First-principles data

Formula  Symmetry  Theory  Remark  Theoretical band gap [eV]  lab value
calcium niobium oxide CaNb2O6  No. 147  DFT-HSE06  -  5.39  -
iron chromium tungsten oxide FeCrWO6  No. 149  r²SCANh  -  2.12  -
rubidium niobium oxide RbNbO3  No. 160  DD-RSH-CAM with spin-orbit coupling  -  4.99  -
InAs  Pbam  G0W0 with spin-orbit coupling  -  0.34  InAs (phase not stated): band gap = 0.36 eV (300 K, thermal band gap)
CdAl4P4S  R3m  DD-r²SCANH with spin-orbit coupling  -  2.77  -
LiBa2UO4N  No. 123  DFT-r2SCAN  -  1.65  -
ordered Mg0.5Cd0.5Te2  No. 148  DFT-HSE06  -  1.42  -
potassium neodymium indium telluride K3Nd4InTe8  No. 166  r²SCAN+rVV10  4f levels left out  0.88  -
ordered Hf0.5Zr0.5O2  No. 119  DFT-r2SCAN  -  4.64  -
niobium vanadium oxide NbVO5  No. 75  DD-r²SCANH with spin-orbit coupling  -  3.86  -
Cs8TlPb6BiO12  No. 1  DFT-HSE06  -  2.21  -
LiBa3Nb2O5(BO3)2F  Imm2  DFT-r2SCAN  -  2.81  -